Ti3Pt2NiGe3 (space group Imm2), (100) surface, 8.2 Å film / HSE06 / ionization potential 4.29 eV
Y2O3 (yttrium sesquioxide), thin film exposing the (001) face, t ≈ 13 Å, outermost Y atoms replaced with Lu / HSE06 / ionization potential 5.45 eV
Y3PSb2 (space group I4/mmm), (100) surface, 4.2 Å film / PBEsol / ionization potential 4.03 eV
CsVMo2O8(10-10) slab (space group P-3m1), 4.9 Å thin film / HSE06 / ionization potential 6.16 eV
HfFeGe (space group P4/nmm), (001) surface, 6.2 Å film / LDA / ionization potential 3.65 eV
CdHg2SeTe2(100) slab (space group Imm2), 9.0 Å thin film / PBEsol / ionization potential 5.08 eV
GdCuS2 (space group P21/c), (100) surface, 12.5 Å film / HSE12s / ionization potential 5.02 eV
LaTlI (space group P-3m1), 2D sheet, 2 monolayers / r2SCAN+rVV10+SOC / ionization potential 3.96 eV
CdZn3Se2Te2(11-20) slab (space group R3m), 10.5 Å thin film / PBEsol / ionization potential 5.38 eV
In2Ga3P5(100) slab (space group I-4m2), 7.9 Å thin film / vdW-DF3-opt2 / ionization potential 5.34 eV
In3Ga2As2Sb3 (space group I-4m2), (100) surface, 8.7 Å film / r2SCAN+rVV10 / ionization potential 4.70 eV
SrV3O8(110) slab (space group C2/m), 9.3 Å thin film / r2SCAN / ionization potential 5.57 eV
MoSSe (space group Pnnm), 2D sheet, layer count 1 / HISS+SOC / ionization potential 6.02 eV
NaLuSe2(11-20) slab (space group R-3m), 8.0 Å thin film / r2SCAN+SOC / ionization potential 5.22 eV
In4NP3, thin film exposing the (11-20) face, slab thickness of about 10 Å / HISS / ionization potential 5.83 eV
YAgSe2(11-20) slab (space group P-3m1), 8.0 Å thin film / PBEsol / ionization potential 5.23 eV
Mo2SSeTe2 (space group C2/m), 2D sheet, 2 monolayers / rev-vdW-DF2 / ionization potential 4.19 eV
Tb2O2Te (terbium oxide telluride) (space group I4/mmm), (101) surface, 3.7 Å thin film / HSE06 / ionization potential 3.81 eV
Y2Zr2O7 (yttrium zirconate) (space group C2/m), (010) surface, 4.7 Å thin film / r2SCAN+D3(BJ)-ATM / ionization potential 5.37 eV
PbCdOCl2(010) slab (space group P21/c), 12.1 Å thin film / HSEsol / ionization potential 7.88 eV
MgZn4O5(010) slab (space group Immm), 4.3 Å thin film / r2SCAN / ionization potential 5.16 eV
scheelite-type calcium molybdenum oxide(001) slab (space group I41/a), 11.3 Å thin film / PBEsol / ionization potential 7.40 eV
CrI3 (chromic iodide), Ti substitutional on Cr in a sheet, site fraction 1/8 / HSE06 / ionization potential 6.48 eV
alpha-cuprous aluminum tetrabromide(101) slab (space group P-42c), 10.0 Å thin film / GAM / ionization potential 5.79 eV
Ge3O4 (space group Pbam), (010) surface, 20.9 Å film / SG4 / ionization potential 5.48 eV
Sr2HgAsSb(100) slab (space group Cmc21), 9.2 Å thin film / r2SCAN+D3(BJ) / ionization potential 4.21 eV
NiTeO4(110) slab (space group Imma), 6.4 Å thin film / r2SCAN (remark: not the ground state) / ionization potential 6.18 eV
NaIO3 (space group Pnma), (100) surface, 9.6 Å film / r2SCAN / ionization potential 7.26 eV
PdGeS3 (space group Cmc21), 2D sheet, 3 monolayers / rev-vdW-DF2 / ionization potential 5.61 eV
KTlSe2 (space group I4/mcm), (101) surface, 13.2 Å film / r2SCAN+D3(BJ)-ATM / ionization potential 5.15 eV
TiSnS3Se (space group Pm), 2D sheet, layer count 1 / rVV10 (remark: doubtful) / ionization potential 6.18 eV
CsAcSSe(11-20) slab (space group R3m), 8.9 Å thin film / r2SCAN / ionization potential 4.26 eV